When Pm2Eu (space group I4/mmm) is calculated with r2SCAN, the ΔEf is 0.01 eV/atom.
We ran r2SCAN on MnFeAl4 (space group Cmmm) (no spin) and found that its ΔEf is -0.15 eV/atom.
We ran r2SCAN+rVV10 on V5As3 (space group Pnma) and found that its ΔEf is -0.57 eV/atom.
We ran OFR2 on Zr7N8 (space group P-1) and found that its ΔEf is -1.88 eV/atom.
We ran r2SCAN on Zr3RuSi3 (space group Pnma) and found that its ΔEf is -0.97 eV/atom.
When Fe3Pt4Ag (space group P4/mmm) is calculated with r2SCAN, the ΔEf is -0.22 eV/atom.
When anti-ThCr2Si2-type Er2BiO2 (space group I4/mmm) is calculated with r2SCAN, the ΔEf is -3.00 eV/atom.
We ran r2SCAN+rVV10 on AgCdInSe3 (space group C222_1) and found that its ΔEf is -0.57 eV/atom.
When Co2Al5 (space group P6_3/mmc) is calculated with r2SCAN, the ΔEf is -0.41 eV/atom. In the lab, it shows a formation enthalpy of -294 kJ/mol (ε).
When Pd4Au5 (space group I4/mmm) is calculated with r2SCAN, the ΔEf is -0.10 eV/atom.
We ran r2SCAN on Tc3FeAl4 (space group Pmma) and found that its ΔEf is -0.32 eV/atom.
When MgGeTeO6 (space group P-31c) is calculated with r2SCAN, the ΔEf is -1.81 eV/atom.
We ran r2SCAN on BaCaGdBiO6 (space group P-1) and found that its ΔEf is -2.59 eV/atom.
When BiNi4O8 (space group R-3m) is calculated with r2SCAN, the ΔEf is -1.01 eV/atom.
When Al2BiP (space group P-4m2) is calculated with r2SCAN, the ΔEf is -0.26 eV/atom.
We ran r2SCAN on LiPt2Ge (space group Cmcm) and found that its ΔEf is -0.53 eV/atom.
When KNbSBr4 (space group C2) is calculated with HSE06+D3, the ΔEf is -1.21 eV/atom.
We ran HSE06 on CuZn2GaSe4 (space group I-4) and found that its ΔEf is -0.75 eV/atom.
When BaNi4O8 (space group R-3m) is calculated with r2SCAN+U, the ΔEf is -1.25 eV/atom.
When Bi15Sc16TcO48 (space group R3) is calculated with r2SCAN, the ΔEf is -2.52 eV/atom.
We ran r2SCAN+rVV10 on Ba2TeSe3 (space group Immm) and found that its ΔEf is -1.58 eV/atom.
We ran r2SCAN+rVV10 on AgSb7Te16F48 (space group P1) and found that its ΔEf is -1.94 eV/atom.
We ran r2SCAN on Sm2Pd4Ga3 (space group C2/m) and found that its ΔEf is -0.74 eV/atom.
When LiC6O5N2H5 (space group P2_1/m) is calculated with r2SCAN+D4, the ΔEf is -0.70 eV/atom.
When AgPd3S4 (space group P4_2/m) is calculated with r2SCAN, the ΔEf is -0.36 eV/atom.
When Nb2Se2S (space group P2_1/m) is calculated with r2SCAN+rVV10, the ΔEf is -1.12 eV/atom.
We ran HSE06 on AgCu7In8S16 (space group I-4) and found that its ΔEf is -0.62 eV/atom.
When CuAlGeSe4 (space group I-4) is calculated with B3LYP, the ΔEf is -0.64 eV/atom.
When Sr16Cr7RhSb8O48 (space group I4/m) is calculated with r2SCAN+U, the ΔEf is -2.57 eV/atom.
When La18Mn8GeSb36 (space group C2) is calculated with r2SCAN, the ΔEf is -0.91 eV/atom.
We ran r2SCAN+rVV10 on Ge2Te3 (space group C2/m) and found that its ΔEf is 0.00 eV/atom.
When RbSnTe2 (space group I4/mcm) is calculated with r2SCAN, the ΔEf is -0.67 eV/atom.